## N occupying the oxygen site in a-InGaZnO$_4$, oxygen site, original nearest neighbors: Ga 1.92 Å, Zn 1.94 Å, Zn 1.99 Å, Zn 2.06 Å
HISS results
remark: a learned potential made the glass; not checked against measurements, and a related check on crystals missed; a single hole may be bound too weakly; one site in one model
transition level ε(0/+1) measured down from the CBM: 1.37 eV
transition level ε(−1/0) measured down from the CBM: 1.84 eV
transition level ε(0/+1) measured from the VBM: 2.06 eV
transition level ε(−1/0) measured from the VBM: 1.59 eV